At the VASP (PBEsol, Makov-Payne) level, lone Nb in HfO2 at Δμ(O) = −4.5 eV shows a lattice relaxation energy for the first electron of 0.720 eV, an optical ionization energy of the first trapped electron of 1.81 eV and a binding energy of 0.000 eV.